| Compound | Case | Theory | Remark | Result |
|---|---|---|---|---|
| slab model of the orthorhombic Pca21 Hf0.5Zr0.5O2 (100) surface (free-standing, 6 cation layers) | polar axis c, Hf and Zr in alternate planes, with 2 NH3 taken up on each face per 26 Å² cell | r²SCAN+rVV10 | not checked against measurements; sensitive to the arrangement of H; the k-mesh can miss a band edge | electron affinity (from the bulk band edge, polarization's negative face) -0.03 eV |
| unsupported (010) nanosheet comprising 6 cationic layers of antipolar Pbca-ZrO2 | indexed on a 10.1 × 5.3 × 5.1 Å cell, with 2 × (O replaced by NH) on each face per 51 Å² cell | one-shot HSE06 on r²SCAN+rVV10 orbitals and geometries | not checked against measurements; sensitive to the arrangement of H; the k-mesh can miss a band edge | electron affinity (from the bulk band edge, mean of both faces) 2.91 eV |
| free-standing fluorite-type CeO2 (Fm-3m) nanosheet with (111) faces and 5 cation layers | with 3 HF taken up on each face per 51 Å² cell | one-shot HSE06 on r²SCAN+rVV10 orbitals and geometries | not checked against measurements; sensitive to the arrangement of H; one-shot gaps come out too wide in this compound; the k-mesh can miss a band edge | electron affinity (mean of both faces) 4.05 eV; calculated band gap (counting any surface states) 4.46 eV |
| a free-standing (110) film of 4 cation layers cut from rutile (P42/mnm) GeO2 | 2×1 cell, with 1 × (3 O replaced by 2 N) on each face per 36 Å² cell | one-shot HSE06 on r²SCAN+rVV10 orbitals and geometries | not checked against measurements; the k-mesh can miss a band edge | electron affinity (from the bulk band edge, mean of both faces) 5.38 eV |
| a free-standing (100) film of 8 cation layers cut from tetragonal (P42/nmc) HfO2 | indexed on a 3.6 × 3.6 × 5.2 Å cell, 2×1 cell, bare | one-shot HSE06 on r²SCAN+rVV10 orbitals and geometries | not checked against measurements; it may have no barrier to the lower form; only metastable; the k-mesh can miss a band edge | electron affinity (from the bulk band edge, face with the higher vacuum level) 3.11 eV; electron affinity (from the bulk band edge, face with the lower vacuum level) 1.51 eV |
| 4-cation-layer rutile (P42/mnm) SnO2(110) slab in vacuum | 2×1 cell, with 1 × (O replaced by 2 F) on each face per 43 Å² cell | r²SCAN+rVV10 | not checked against measurements; the k-mesh can miss a band edge | electron affinity (from the bulk band edge, mean of both faces) 7.34 eV |
| (100)-cut slab of alpha-PbO2-type TiO2 (Pbcn) with 6 cationic layers and vacuum on both sides | indexed on a 4.5 × 5.5 × 4.9 Å cell, with 3 H2O taken up on each face per 27 Å² cell | one-shot HSE06 on r²SCAN+rVV10 orbitals and geometries | not checked against measurements; some molecules are loosely bound and turn easily; sensitive to the arrangement of H; one-shot gaps come out too wide in this compound; the k-mesh can miss a band edge | electron affinity (from the bulk band edge, mean of both faces) 3.40 eV |